Task: estimate the HSE result for FeTl5Y (I4/mmm, #139).
Answer: formation energy 0.0 eV per atom

Q: What does r²SCAN-L give for AsGa3PSb (P3m1, #156) (P3m1 ordering, 17% unlike pairs) (remark: doubtful: it includes the strain energy of another functional's geometry)?
A: The formation energy is -0.3 eV per atom.

Q: What does r²SCAN give for Cu3S4Zr (P-43m, #215)?
A: The formation energy is -0.7 eV per atom.

Task: estimate the PET-MAD-S 1.6 (machine-learned potential) result for GeSeSnTe (Pmmm, #47).
Answer: formation energy -0.1 eV per atom

Task: estimate the LDA result for AgAsF4 (P4/mmm, #123).
Answer: formation energy -1.7 eV per atom

Q: What does TM give for AsInNa (C2/m, #12) (remark: doubtful: it includes the strain energy of another functional's geometry)?
A: The formation energy is -0.3 eV per atom.

Q: What does SevenNet-0 (machine-learned potential) give for BRu6ScTi (P4/nmm, #129)?
A: The formation energy is -0.4 eV per atom.

Task: estimate the GGA-PBEsol result for NpCuSbO (P4/nmm).
Answer: formation energy -1.2 eV per atom

Q: What does HSE give for GePb4S2Se3 (R-3m, #166)?
A: The formation energy is -0.5 eV per atom.

Task: estimate the GGA-PBEsol result for Ba2BiCu2F2Sb (P4mm, #99).
Answer: formation energy -1.6 eV per atom

Q: What does HSE give for GaMgOY2 (P4/mmm, #123) (remark: doubtful: it includes the strain energy of another functional's geometry)?
A: The formation energy is -1.4 eV per atom.

Task: estimate the SCAN result for AlCu5Ni2 (C2/m, #12) (remark: doubtful: it includes the strain energy of another functional's geometry).
Answer: formation energy -0.1 eV per atom

Q: What does LDA give for CdClO2Sb (C2/m, #12) (remark: doubtful: it includes the strain energy of another functional's geometry)?
A: The formation energy is -1.4 eV per atom.

Task: estimate the PET-OMat-S (machine-learned potential) result for Sc2SeTe2 (R3m, #160) (remark: doubtful: it includes the strain energy of another functional's geometry).
Answer: formation energy -1.3 eV per atom

Task: estimate the GGA-PBEsol result for ZrS (P63/mmc).
Answer: formation energy -1.7 eV per atom

Q: What does BEEF-vdW give for Ba2CoO6Os (Fm-3m, #225) (remark: not the ground state)?
A: The formation energy is -1.9 eV per atom.